Simulation summary

Q: What does DFT (LDA) give for a sheet of In3AlGa2S3Se3 (remark: doubtful: the cell and its end members may not have kept one structure)?
A: The alloy formation energy referenced to the corresponding InGaSSe and InAlSSe sheets is -1.676 meV/atom.